With HSE06 hybrid DFT, we obtain for tetragonal zinc aluminum telluride (P-421m, No. 113) a formation enthalpy of -0.59 eV atom⁻¹.
With r2SCAN meta-GGA, we obtain for tetragonal Sc2TaN2 (P4/nmm, No. 129) a formation enthalpy of -1.64 eV atom⁻¹.
Calculations on tetragonal Pr3RhTe4 (I-42d, No. 122) with r²SCAN+rVV10 yield a formation enthalpy of -1.56 eV atom⁻¹.
With r²SCAN+rVV10, we obtain for hexagonal KNb6Ga2Sn2Sb4 (P6/mmm, No. 191) a formation enthalpy of -0.17 eV atom⁻¹.